DFT results

HSE06 hybrid DFT predicts that a Cr-on-Al substitution (CrAl) in GaAl₃P₄ (space group P4̄3m) (atomically ordered alloy) (remark: this method missed its lab check on levels) has a zero phonon line (hole capture at charge -1) of 1.29 eV, a relaxation energy (hole capture at charge -1) of 0.21 eV, a mean phonon energy (hole capture at charge -1) of 36 meV, a lower bound on the Huang Rhys factor (hole capture at charge -1) of 6.0, a classical barrier to nonradiative capture (hole capture at charge -1) of 1.34 eV and an emission peak if radiative (hole capture at charge -1) of 1.07 eV. r2SCAN with HSE06 band edges predicts that Se on O's site in ferroelectric LiNbO3 (space group R3c) has a zero phonon line (hole capture at charge 0) of 2.66 eV, a relaxation energy (hole capture at charge 0) of 0.97 eV, a mean phonon energy (hole capture at charge 0) of 57 meV, a lower bound on the Huang Rhys factor (hole capture at charge 0) of 17.1, a classical barrier to nonradiative capture (hole capture at charge 0) of 0.74 eV and an emission width at 300 K (hole capture at charge 0) of 0.62 eV. DD-RSH-CAM gives interstitial C (Cᵢ) in Al₄Sb₃As (space group P4̄3m) (atomically ordered alloy) (remark: a lower state may be missing; this method missed its lab check on levels) a zero phonon line (hole capture at charge -1) of 0.88 eV and a relaxation energy (hole capture at charge -1) of 0.71 eV. r2SCAN with HSE06 band edges predicts that interstitial Ru (Ruᵢ) in rhombohedral BaTiO₃ (remark: a lower state may be missing; a charge may not be stable) has a zero phonon line (hole capture at charge +2) of 2.19 eV, a relaxation energy (hole capture at charge +2) of 0.98 eV, a mean phonon energy (hole capture at charge +2) of 53 meV, a lower bound on the Huang Rhys factor (hole capture at charge +2) of 18.7, a classical barrier to nonradiative capture (hole capture at charge +2) of 0.37 eV and an emission width at 300 K (hole capture at charge +2) of 0.61 eV. HSE06 hybrid DFT predicts that Re on Mg's site in Mg3CdTe4 (space group P-43m) (an ordered alloy) has a zero phonon line (electron capture at charge +1) of 1.73 eV, a relaxation energy (electron capture at charge +1) of 0.43 eV, a mean phonon energy (electron capture at charge +1) of 18 meV, a lower bound on the Huang Rhys factor (electron capture at charge +1) of 23.4, a classical barrier to nonradiative capture (electron capture at charge +1) of 1.00 eV and an emission peak if radiative (electron capture at charge +1) of 1.30 eV. r2SCAN with HSE06 band edges gives a Rh-on-Mg substitution (RhMg) in rutile MgF₂ (space group P4₂/mnm) a zero phonon line (electron capture at charge +1) of 4.78 eV, a relaxation energy (electron capture at charge +1) of 1.98 eV, a mean phonon energy (electron capture at charge +1) of 68 meV, a lower bound on the Huang Rhys factor (electron capture at charge +1) of 29.1, a classical barrier to nonradiative capture (electron capture at charge +1) of 0.99 eV and an emission width at 300 K (electron capture at charge +1) of 0.93 eV. DD-RSH-CAM gives a W-on-Ge substitution (WGe) in rutile GeO₂ (space group P4₂/mnm) a zero phonon line (electron capture at charge +2) of 2.86 eV, a relaxation energy (electron capture at charge +2) of 0.96 eV, a mean phonon energy (electron capture at charge +2) of 89 meV, a lower bound on the Huang Rhys factor (electron capture at charge +2) of 10.8, a classical barrier to nonradiative capture (electron capture at charge +2) of 0.93 eV and an emission peak if radiative (electron capture at charge +2) of 1.90 eV. DD-RSH-CAM gives a Rh-on-Ga substitution (RhGa) in Ga₃AlP₄ (space group P4̄3m) (atomically ordered alloy) (remark: a lower state may be missing) a zero phonon line (electron capture at charge +1) of 1.77 eV, a relaxation energy (electron capture at charge +1) of 0.26 eV, a mean phonon energy (electron capture at charge +1) of 28 meV, a lower bound on the Huang Rhys factor (electron capture at charge +1) of 9.3, a classical barrier to nonradiative capture (electron capture at charge +1) of 2.16 eV and an emission peak if radiative (electron capture at charge +1) of 1.51 eV. HSE06 hybrid DFT predicts that interstitial C (Cᵢ) in InAl₃P₄ (space group P4̄3m) (atomically ordered alloy) (remark: a lower state may be missing; this method missed its lab check on levels) has a zero phonon line (hole capture at charge 0) of 1.35 eV, a relaxation energy (hole capture at charge 0) of 0.19 eV, a mean phonon energy (hole capture at charge 0) of 49 meV, a lower bound on the Huang Rhys factor (hole capture at charge 0) of 3.8, a classical barrier to nonradiative capture (hole capture at charge 0) of 1.81 eV and an emission peak if radiative (hole capture at charge 0) of 1.17 eV. HSE06 hybrid DFT predicts that a Ta-on-Cd substitution (TaCd) in zinc-blende CdTe (space group F4̄3m) has a zero phonon line (electron capture at charge +2) of 1.17 eV, a relaxation energy (electron capture at charge +2) of 0.21 eV, a mean phonon energy (electron capture at charge +2) of 16 meV, a lower bound on the Huang Rhys factor (electron capture at charge +2) of 13.0, a classical barrier to nonradiative capture (electron capture at charge +2) of 1.10 eV and an emission peak if radiative (electron capture at charge +2) of 0.96 eV. r2SCAN with HSE06 band edges + a polaron self-interaction correction predicts that Er on Zr's site in HfZrO4 (space group P21) (an ordered alloy) (remark: a charge may not be stable; this method missed its lab check on levels) has a zero phonon line (electron capture at charge 0) of 4.95 eV, a relaxation energy (electron capture at charge 0) of 1.04 eV, a mean phonon energy (electron capture at charge 0) of 51 meV, a lower bound on the Huang Rhys factor (electron capture at charge 0) of 20.5, a classical barrier to nonradiative capture (electron capture at charge 0) of 3.65 eV and an emission width at 300 K (electron capture at charge 0) of 0.62 eV. r2SCAN+rVV10 with HSE06 band edges gives a Bi-on-Ga substitution (BiGa) in zinc-blende GaSb (remark: an unsure finite-size correction) a zero phonon line (hole capture at charge 0) of 0.48 eV.